DFT results

compound  symmetry  system  theory  remark  result
trigonal Hf4VS6Se4  P3m1, No. 156  keeping the Hf4ZrS6Se4 lattice  r2SCAN+D3(BJ)  -  density of states within about 0.4 eV of the Fermi level 0.184 states/eV per atom; spin polarisation near the Fermi level 71.79 %; largest spin moment on one atom 1.458 μB
SrPtSb-type BaPtAs  -  -  r²SCAN  -  density of states within about 0.4 eV of the Fermi level 0.635 states/eV per atom; highest zone-centre vibration of the computed cell 204.6 cm⁻¹
monoclinic ordered La3P2Te0.5Se0.5  C2/m, No. 12  -  HSE  -  density of states within about 0.4 eV of the Fermi level 0.277 states/eV per atom; shear modulus (Hill average) 45.13 GPa; Young's modulus (Hill average) 112.5 GPa; highest zone-centre vibration of the computed cell 265.6 cm⁻¹; energy of mixing from La3P2Te and La3P2Se in the Immm structure 2.215 meV/atom; Poisson's ratio (Hill average) 0.246
tetragonal ZnPbSb2  I-42d, No. 122  -  N12  -  density of states within about 0.4 eV of the Fermi level 0.193 states/eV per atom
tetragonal LaAu4  I4/mmm, No. 139  -  r²SCAN  -  density of states within about 0.4 eV of the Fermi level 0.341 states/eV per atom
tetragonal NbFeNiGa  I-4m2, No. 119  -  GGA-PBEsol  -  density of states within about 0.4 eV of the Fermi level 0.708 states/eV per atom; spin polarisation near the Fermi level 1.83 %; largest spin moment on one atom 1.113 μB
trigonal HfZr5C3N3  P3m1, No. 156  keeping the HfNb5C3N3 lattice  r²SCAN  -  density of states within about 0.4 eV of the Fermi level 0.217 states/eV per atom
tetragonal Hf2SnBi3  P-4m2, No. 115  -  HSE03  -  density of states within about 0.4 eV of the Fermi level 0.366 states/eV per atom
hexagonal TaTi2N3  P63mc, No. 186  keeping the TaW2N3 lattice  MS1  -  density of states within about 0.4 eV of the Fermi level 0.464 states/eV per atom; spin polarisation near the Fermi level -2.03 %; largest spin moment on one atom 0.433 μB
tetragonal FeIr4  I4/m, No. 87  -  HISS  not the ground state  density of states within about 0.4 eV of the Fermi level 0.440 states/eV per atom; spin polarisation near the Fermi level -0.17 %; largest spin moment on one atom 3.714 μB
monoclinic Ca2AlF8  C2/m, No. 12  -  DFT-LDA  -  density of states within about 0.4 eV of the Fermi level 1.065 states/eV per atom
orthorhombic LaAg2Au2  Immm, No. 71  -  r2SCAN+SOC  -  density of states within about 0.4 eV of the Fermi level 0.407 states/eV per atom
orthorhombic B5N3As2  Amm2, No. 38  -  BEEF-vdW  -  density of states within about 0.4 eV of the Fermi level 0.131 states/eV per atom
orthorhombic LaNiSi  Fdd2, No. 43  -  HSE  -  density of states within about 0.4 eV of the Fermi level 0.553 states/eV per atom
monoclinic Cu4SnPbTe6  Cm, No. 8  -  MS2  -  density of states within about 0.4 eV of the Fermi level 0.355 states/eV per atom
rhombohedral Pd3TeS4Se  R3, No. 146  -  optB88-vdW  -  density of states within about 0.4 eV of the Fermi level 0.396 states/eV per atom
orthorhombic La4Cu2LiZnSi4  Imm2, No. 44  -  BEEF-vdW  -  density of states within about 0.4 eV of the Fermi level 0.562 states/eV per atom
Zr3AlC2 MAX phase  P63/mmc  -  DFT-LDA  -  density of states within about 0.4 eV of the Fermi level 0.326 states/eV per atom
hexagonal ordered Ba0.5Sr0.5Mg2Ag3  P6/mmm, No. 191  -  r²SCAN  -  density of states within about 0.4 eV of the Fermi level 0.444 states/eV per atom
MnP-type NiSi  Pnma, No. 62  -  HSE  -  density of states within about 0.4 eV of the Fermi level 0.193 states/eV per atom
trigonal CSi3  P3m1, No. 156  -  HISS  -  density of states within about 0.4 eV of the Fermi level 0.082 states/eV per atom
orthorhombic CaRu2GeP  Fmm2, No. 42  -  r²SCAN  -  density of states within about 0.4 eV of the Fermi level 0.431 states/eV per atom; highest zone-centre vibration of the computed cell 383.0 cm⁻¹
cubic Ta3VC4  Pm-3m, No. 221  -  r2SCAN+rVV10  -  density of states within about 0.4 eV of the Fermi level 0.433 states/eV per atom
L12 CrPd3  -  -  OFR2  -  density of states within about 0.4 eV of the Fermi level 1.138 states/eV per atom; largest spin moment on one atom 3.282 μB